First-principles data

Within MACE-MPA-0 (machine-learned potential), monoclinic LaYTa₂O₈ [No. 3] is found to have a shear modulus (Hill average) of 57.47 GPa, a Young's modulus (Hill average) of 149.9 GPa, a highest zone-centre vibration of the computed cell of 762.6 cm⁻¹, an energy of mixing from YTaO4 and LaTaO4 in the P2/c structure of 10.05 meV/atom, a Poisson's ratio (Hill average) of 0.304 and a longitudinal speed of sound in a polycrystal of 5.259 km/s.
trigonal In₂GaAl₃P₆ [No. 157] was studied in SevenNet-0 (machine-learned potential), where its shear modulus (Hill average) equals 32.18 GPa, its Young's modulus (Hill average) equals 84.50 GPa, its elastic constant C11 equals 119.4 GPa, its elastic constant C12 equals 56.25 GPa, its elastic constant C13 equals 47.97 GPa and its elastic constant C33 equals 134.0 GPa.